DFT results

CNC(CH3)NC* dissociation into CH3CNC* and CN* on Ru(0001) / rev-vdW-DF2 (remark: not checked against measurements) / energy change of the surface reaction, each species adsorbed on its own 0.45 eV